compound	symmetry	case	method	formation energy [eV atom⁻¹]	experimental value
chalcopyrite InAgSe$_2$	I$\bar{4}$2d, tetragonal	without spin polarization	r2SCAN+rVV10	-0.50	InAgSe2 (I-42d): formation enthalpy = -241.8 kJ/mol
Ta$_5$Sr$_3$O$_{15}$	P4/mbm, tetragonal	-	HSE06	-3.06	-
NbTi$_5$C$_3$	C2/m, monoclinic	-	r2SCAN	-0.71	-
MgTeO$_4$	P2/c, monoclinic	-	r2SCAN	-1.80	-
SnCa$_3$Se$_4$	P4/mmm, tetragonal	-	r2SCAN	-1.84	-
IrHf$_7$BaO$_{16}$	P1, triclinic	-	r2SCAN0	-3.45	-
Ag$_4$Ba$_4$Si$_2$Te$_9$	Pbam, orthorhombic	-	r2SCAN	-1.01	-
Sc3CoIn2	P4/mmm	-	r2SCAN	-0.50	-
Pd$_3$LaS$_4$	Pm$\bar{3}$n, cubic	-	r2SCAN	-1.12	-
Sr2La2O5	Cmcm	-	r2SCAN+rVV10	-3.37	-
InCu$_3$	Pmmn, orthorhombic	-	r2SCAN	-0.01	-
Zn$_3$TeSe$_2$	Cc, monoclinic	-	r2SCAN+rVV10	-0.72	-
Na3InS3	C2/c	-	r2SCAN	-1.19	-
NiTiF6	R-3	-	r2SCAN+rVV10	-3.18	-
Ni$_{15}$Mn$_4$Sb	P4/mmm, tetragonal	-	r2SCAN	-0.18	-
Ta2Ni3Ge	P63/mmc	-	r2SCAN	-0.36	-